CsPaO3 (space group Pm-3m) by r2SCAN => total magnetic moment per atom 0.00 μB/atom
IrPtBe2 (space group Fm-3m) by r2SCAN => total magnetic moment per atom 0.00 μB/atom
fcc Th by PBE => total magnetic moment per atom 0.00 μB/atom
TiNbC2 (space group R-3m) by r2SCAN => total magnetic moment per atom 0.00 μB/atom